amorphous oxide with a metal composition of In:Ga:Zn = 2:1:1, O atom (bonded to 2 In and 2 Zn; 3.95 Å from the defect) at an O vacancy (charge 0; the missing O was bonded to 2 In and 1 Ga; nearest metals Ga at 1.6 Å, In at 1.9 Å, In at 2.6 Å, Zn at 2.7 Å and Zn at 2.9 Å) by HSE06 on r2SCAN geometries (remark: such values missed their lab check; a learned potential made the glass) => NQCC C_Q for ¹⁷O -3.80 MHz
reduced-density amorphous InGaZnO4 (ρ = 5.53 g cm⁻³), O atom (bonded to 2 In and 1 Ga at 1.82 to 2.20 Å), quenched, defect-free, sample ID 1 by r2SCAN with semicore states (remark: such values missed their lab check; a learned potential made the glass) => NQCC C_Q for ¹⁷O 4.67 MHz
amorphous oxide with a metal composition of In:Ga:Zn = 1:3:2, O atom (bonded to 1 In and 2 Ga at 1.85 to 2.08 Å), quenched, defect-free, sample ID 2 by r²SCAN (remark: such values missed their lab check; a learned potential made the glass) => NQCC C_Q for ¹⁷O 4.91 MHz, asymmetry ηQ of the quadrupole coupling tensor 0.37
amorphous oxide with a metal composition of In:Ga:Zn = 10:1:1, O atom (bonded to 4 In; 2.78 Å from the defect) at an O vacancy (charge 0; the missing O was bonded to 3 In; nearest metals In at 1.9 Å, In at 2.0 Å, In at 2.3 Å, In at 3.5 Å and In at 3.8 Å) by r²SCAN (remark: such values missed their lab check; a learned potential made the glass; it may ionize in a larger cell) => NQCC C_Q for ¹⁷O -2.28 MHz, asymmetry ηQ of the quadrupole coupling tensor 0.76
indium zinc oxide (amorphous, 1 In per 3 Zn), O atom (bonded to 2 In and 2 Zn; 3.42 Å from the defect) at an O vacancy (charge +2; the missing O was bonded to 1 In and 3 Zn; nearest metals In at 2.1 Å, Zn at 2.3 Å, Zn at 2.7 Å, Zn at 3.1 Å and Zn at 3.2 Å) by r²SCAN (remark: such values missed their lab check; a learned potential made the glass) => NQCC C_Q for ¹⁷O -1.64 MHz, asymmetry ηQ of the quadrupole coupling tensor 0.75
amorphous oxide with a metal composition of In:Ga:Zn = 1:2:1, O atom (bonded to 2 In and 2 Ga; 3.13 Å from the defect) at an O vacancy holding one H (charge -1; as H on metal; the missing O was bonded to 2 In and 1 Ga; nearest metals Ga at 1.6 Å, In at 1.9 Å, In at 2.3 Å, In at 3.2 Å and Zn at 3.3 Å) by LAK on r2SCAN geometries (remark: such values missed their lab check; a learned potential made the glass; metals trap two of the electrons, and in HSE06 such forms are almost never as stable as charge +1; the sign means little, as η is near 1) => NQCC C_Q for ¹⁷O -1.46 MHz
amorphous In-Ga oxide (In:Ga = 2:1), O atom (bonded to 3 In and 1 Ga at 1.90 to 2.44 Å), defect-free, quenched sample 1 by LAK on r2SCAN geometries (remark: such values missed their lab check; a learned potential made the glass) => NQCC C_Q for ¹⁷O -2.43 MHz
indium gallium oxide (amorphous, 1 In per 2 Ga), O atom (bonded to 1 In and 2 Ga; to 2 In and 1 Ga without the defect; 2.06 Å from the defect) at an O vacancy (charge 0; the missing O was bonded to 2 In and 2 Ga; nearest metals Ga at 1.8 Å, In at 1.8 Å, Ga at 2.2 Å, In at 2.8 Å and Ga at 3.5 Å) by LAK on r2SCAN geometries (remark: such values missed their lab check; a learned potential made the glass; includes a lasting rearrangement of the glass) => NQCC C_Q for ¹⁷O 4.26 MHz
amorphous oxide with a metal composition of In:Ga:Zn = 1:3:6, O atom (bonded to 1 In, 1 Ga and 2 Zn at 1.85 to 2.12 Å), quenched, defect-free, sample ID 2 by HSE06 on r2SCAN geometries (remark: such values missed their lab check; a learned potential made the glass) => NQCC C_Q for ¹⁷O 2.37 MHz
amorphous oxide with a metal composition of In:Ga:Zn = 1:1:4, O atom (bonded to 2 In and 2 Zn at 1.95 to 2.31 Å), quenched, defect-free, sample ID 1 by LAK on r2SCAN geometries (remark: such values missed their lab check; a learned potential made the glass) => NQCC C_Q for ¹⁷O 2.38 MHz
amorphous oxide with a metal composition of In:Ga:Zn = 3:1:2, O atom (bonded to 3 In and 1 Zn; 3.13 Å from the defect) at an O vacancy holding two H (charge +2; as one H on metal and a hydroxyl; the missing O was bonded to 2 In and 1 Ga; nearest metals In at 2.1 Å, In at 2.4 Å, Ga at 2.4 Å, Ga at 3.2 Å and Zn at 3.5 Å) by HSE06 on r2SCAN geometries (remark: such values missed their lab check; a learned potential made the glass) => NQCC C_Q for ¹⁷O 3.81 MHz
amorphous oxide with a metal composition of In:Ga:Zn = 1:1:2, O atom (bonded to 1 In and 3 Zn; 2.55 Å from the defect) at an O vacancy holding two H (charge 0; as two H on metals; the missing O was bonded to 2 In and 2 Zn; nearest metals Zn at 2.1 Å, Zn at 2.2 Å, In at 2.2 Å, In at 2.5 Å and Zn at 3.5 Å) by HSE06 on r2SCAN geometries (remark: such values missed their lab check; a learned potential made the glass) => NQCC C_Q for ¹⁷O -0.98 MHz
indium gallium oxide (amorphous, 3 In per 1 Ga), O atom (bonded to 3 In and 1 Ga at 1.90 to 2.35 Å), quenched, defect-free, sample ID 3 by LAK on r2SCAN geometries (remark: such values missed their lab check; a learned potential made the glass) => NQCC C_Q for ¹⁷O -2.98 MHz
indium zinc oxide (amorphous, 1 In per 1 Zn), O atom (bonded to 1 In and 3 Zn; 3.10 Å from the defect) at an O vacancy (charge 0; the missing O was bonded to 2 In and 2 Zn; nearest metals Zn at 1.6 Å, In at 2.0 Å, Zn at 2.1 Å, In at 2.3 Å and Zn at 3.4 Å) by HSE06 on r2SCAN geometries (remark: such values missed their lab check; a learned potential made the glass; it may ionize in a larger cell) => NQCC C_Q for ¹⁷O 1.46 MHz
amorphous Ga-Zn oxide (Ga:Zn = 1:5), O atom (neighbours Zn at 1.90 Å (which has 4 O), Zn at 1.91 Å (4 O), Zn at 1.93 Å (4 O); 2.64 Å from the defect) at interstitial H (charge -1; as H on metal; nearest metals Zn at 1.6 Å, Zn at 1.7 Å, Zn at 2.2 Å, Zn at 2.8 Å and Zn at 3.2 Å) by HSE06 on r2SCAN geometries (remark: such values missed their lab check; a learned potential made the glass; usually not the lowest form at this charge; includes a lasting rearrangement of the glass) => NQCC C_Q for ¹⁷O 4.92 MHz, asymmetry ηQ of the quadrupole coupling tensor 0.49
amorphous In-Ga-Zn oxide (In:Ga:Zn = 4:1:1), O atom (bonded to 2 In and 1 Ga; to 3 In and 1 Ga without the defect; 3.66 Å from the defect) at interstitial H (charge -1; as H on metal; nearest metals In at 1.9 Å, In at 2.1 Å, In at 2.9 Å, In at 3.0 Å and Zn at 3.4 Å) by HSE06 on r2SCAN geometries (remark: such values missed their lab check; a learned potential made the glass; usually not the lowest form at this charge; the sign means little, as η is near 1) => NQCC C_Q for ¹⁷O 3.77 MHz
gallium zinc oxide (amorphous, 1 Ga per 2 Zn), O atom (bonded to 2 Ga; to 2 Ga and 1 Zn without the defect; 1.43 Å from the defect) at interstitial H (charge -1; as a hydroxyl; nearest metals Zn at 2.3 Å, Zn at 2.4 Å, Ga at 2.6 Å, Ga at 2.6 Å and Ga at 2.9 Å) by LAK on r2SCAN geometries (remark: such values missed their lab check; a learned potential made the glass; metals trap two of the electrons, and in HSE06 such forms are almost never as stable as charge +1) => NQCC C_Q for ¹⁷O -5.32 MHz
amorphous oxide with a metal composition of In:Ga:Zn = 2:2:1, O atom (bonded to 1 In and 2 Ga at 1.88 to 2.13 Å), quenched, defect-free, sample ID 1 by LAK on r2SCAN geometries (remark: such values missed their lab check; a learned potential made the glass) => NQCC C_Q for ¹⁷O 4.76 MHz